DFT results

| crystal | symmetry | method | result | expt. |
|---|---|---|---|---|
| orthorhombic Ca2GeS3 | Immm | r2SCAN with spin–orbit coupling | undoped Seebeck coefficient (a, 900 K) -346 μV/K; undoped Seebeck coefficient (b, 900 K) -416 μV/K; undoped Seebeck coefficient (c, 900 K) 550 μV/K | - |
| monoclinic CrNaO6Si2 | C2/c | r2SCAN+U | energy above hull 0.0 meV/atom; density 3.59 g/cm³ | density = 3.6 g/cm³ (kosmochlor, given as specific gravity) |